| Crystal | System | Functional | Remark | Ga–N bond length to the surface [Å] | Height above the topmost non-hydrogen atom of the adsorbate-free surface [Å] |
|---|---|---|---|---|---|
| bare (0001) face of beta-Si3N4 | Ga atom (bonded to 3 N of the surface) of reacted GaMe3 (split into Ga (on N) and 3 × CH3 (on Si)), adsorption density 0.67 nm⁻² | r2SCAN+rVV10 | the surface is metastable, as it has a lower form; other products may be lower | 1.93 | -0.4 |